First-principles data

Within PBE+D3(BJ), Ge2CO2 [I-4m2] (remark: doubtful) is found to have a harmonic average of the effective mass of holes over crystal directions of 0.653 m₀, a G_Hill of 43.93 GPa, a Hill Young's modulus EH of 107.5 GPa, an elastic modulus C44 of 19.23 GPa and a Poisson's ratio νH in the Hill approximation of 0.224. Within HSE06, InP (indium monophosphide) (+2.4% biaxial strain in (110), no Poisson relaxation) is found to have a calculated band-gap energy of 0.70 eV. Experimentally, unstrained InP (cubic (-43m), F-43m) has a band gap of 1.35 eV. Within MACE-MPA-0 (machine-learned potential), Sc2GaAl3N6 [Cm] (-0.5% uniaxial strain parallel to [100]) is found to have a mean atomic volume of 9.8 Å³/atom. MgP2Cr2O10 [P1] was studied in PET-OMat-S (machine-learned potential), where its mean atomic volume equals 11.5 Å³/atom.